First-principles data

SnSSe in P63mc, sheet, 4 layers
functional: r²SCAN+rVV10
remark: doubtful
valence band maximum below the vacuum level: 6.66 eV